* low-density non-crystalline InGaZnO4 (mass density 4.75 g/cm³), O atom (of a hydroxyl; neighbours Ga at 1.89 Å (which has 4 O), In at 2.17 Å (5 O); H at 0.977 Å; 0.98 Å from the defect) at interstitial H (charge +1; as a hydroxyl; nearest metals Ga at 2.5 Å, Ga at 2.7 Å, In at 2.8 Å, Ga at 3.3 Å and Ga at 3.9 Å): HSE06 on r2SCAN geometries (remark: such values missed their lab check; a learned potential made the glass; includes a lasting rearrangement of the glass; the sign means little, as η is near 1) electric quadrupole coupling constant C_Q of the O-17 nucleus -5.80 MHz, electric-field-gradient (EFG) asymmetry η 0.99